hydroxylated monoclinic ZrO2(001), with 7.5 bridging OH per nm², surface Zr atom (bonded to 6 O, and to N of the adsorbate; 1.0 Å below the adsorbate-free surface's top heavy atom) beside the adsorbed product of the step O-H* + O-Hf(NEtMe)3* → (O)2Hf(NEtMe)2* + HNEtMe (earlier: Hf(NEtMe)4 binds at O-H and loses NEtMe as HNEtMe), coverage 0.93 per nm²; HSE06 ΔSCF on r2SCAN+rVV10 geometries (remark: its lab check passed, but had no case like this; its calibration, in a metal, may not carry over; the product may have lower forms; less sure for a transition metal in a compound); Zr 3d5/2 core-level binding energy (CLBE, from the surface's pre-adsorption vacuum level, aligned to one measured peak): 186.60 eV